Calculated properties

r²SCAN+rVV10 predicts that an MFM capacitor at 0 V (ferroelectric: Pca21 Hf0.5Zr0.5O2 (111), both electrodes: Pt (111)) (6 cation planes thick, ordered alloy, fcc Pt strained to fit the film, abrupt single-domain model, polarization counted from cubic fluorite, with Ta in place of all the outermost cations and 1/2 O added for each outermost cation at its top interface, polarized away from the top interface, at the interface that the polarization points toward) (remark: not checked against measurements; an electrode reconstructed) has an area-normalised count of contacts from film oxygen to electrode platinum of 6.6 per nm², a shortest O(film)–Pt(electrode) distance of 2.07 Å, a mean contact distance between the film's oxygen and the electrode's platinum atoms of 2.18 Å, an area-normalised count of contacts from film hafnium to electrode platinum of 15.5 per nm², a shortest Hf(film)–Pt(electrode) distance of 2.83 Å and a mean contact distance between the film's hafnium and the electrode's platinum atoms of 3.33 Å.